Computed values

PBEsol gives a cadmium-for-indium substitution (Cd_In) in triclinic InGaAl₂Sb₄ [P1, no. 1] (sublattice concentration 1/4) a calculated width of the largest electronic gap close to EF of 0.376 eV and a calculated energy separation between the highest filled and lowest empty states of 0.000 eV.
HSE06@PBE predicts that a neutral sulfur-on-selenium antisite defect (S_Se) in trigonal Ga₄Te₂SeS [P3m1, no. 156] (periodic cell with 32 atoms) has a calculated width of the largest electronic gap close to EF of 0.545 eV and a calculated energy separation between the highest filled and lowest empty states of 0.545 eV.
PBE0@PBE gives a neutral gallium-on-indium antisite defect (Ga_In) (site 3 of 3) in trigonal In₃Ga₂AlP₆ [P3m1, no. 156] (periodic cell with 36 atoms) a calculated width of the largest electronic gap close to EF of 2.143 eV and a calculated energy separation between the highest filled and lowest empty states of 2.143 eV.
GLLB-SC predicts that rhombohedral ordered ZnS₀.₅Te₀.₅ [R3m, no. 160] has a calculated width of the largest electronic gap close to EF of 0.798 eV and a calculated energy separation between the highest filled and lowest empty states of 0.798 eV. In experiments on ZnS0.5Te0.5 (alloy), the band gap is 2.36 eV.
WC predicts that a neutral tantalum-on-lithium antisite defect (Ta_Li) (site 2 of 3) in monoclinic Li₅TaO₅ [C2/m, no. 12] (periodic cell with 33 atoms) has a calculated width of the largest electronic gap close to EF of 2.473 eV and a calculated energy separation between the highest filled and lowest empty states of 0.446 eV.
RPBE gives the neutral sulfur vacancy (V_S) in tetragonal LuSH [P4/nmm, no. 129] (periodic cell with 24 atoms) a calculated width of the largest electronic gap close to EF of 0.921 eV and a calculated energy separation between the highest filled and lowest empty states of 0.000 eV.
r2SCAN predicts that orthorhombic LiC [Immm, no. 71] (at a (001) biaxial strain of -1%) has a calculated width of the largest electronic gap close to EF of 3.702 eV and a calculated energy separation between the highest filled and lowest empty states of 3.702 eV.
HSE06 gives a potassium-for-cesium substitution (K_Cs) (12-fold site) in tetragonal CsSi [I4₁/acd, no. 142] (sublattice concentration 1/16) a calculated width of the largest electronic gap close to EF of 1.657 eV and a calculated energy separation between the highest filled and lowest empty states of 1.657 eV.